Calculated properties

Within r2SCAN+rVV10, the band of the O-H stretch of OH bonded to Ga and Si (one mode per cell) at the reacting site after the step Ga-O-H* + HfCl4 → Ga-O-HfCl3* + HCl (earlier: GaMe3 binds at O-H and loses Me as CH4, then H2O replaces the grafted group's Me with OH, releasing CH4 (twice)) on Q³ α-cristobalite SiO2(101) surface (4.9 SiOH nm⁻²) (1.6 nm² cell) (remark: the product may have lower forms) is found to have a ⟨d⟩ of the stretching bonds of 0.967 Å and a longitudinal Cartesian force constant between the bonded atoms of 47.2 eV/Å².